1. monoclinic Ru5Ge in P2/m: HSEsol atomic volume 13.3 Å3/atom
2. monoclinic Ba2SeS2 in C2/m: r2SCAN+D4 atomic volume 31.0 Å3/atom
3. rhombohedral CuGeAsTe in R3m: PET-OMAD-S (machine-learned potential) atomic volume 24.4 Å3/atom
4. monoclinic BiScS3 in P21/m: r²SCAN atomic volume 25.8 Å3/atom